Computed values

[DFT-r2SCAN] Rb2K3NaF6 [C2, monoclinic]: ΔEf = -2.83 eV atom⁻¹
[r2SCAN+D3(BJ)] Bi2Te3 [R3m, rhombohedral]: ΔEf = -0.26 eV atom⁻¹ [experimental value: Bi2Te3 (R-3m): formation enthalpy = -77.4 kJ/mol, or -0.16 eV/atom (298 K)]
[MACE-MPA-0 (machine-learned potential)] WNbC2 [Pmm2, orthorhombic]: ΔEf = -0.17 eV atom⁻¹
[DFT-HSE06] InAlGa2P3As [Pm, monoclinic] (remark: doubtful: it includes the strain energy of another functional's geometry): ΔEf = -0.50 eV atom⁻¹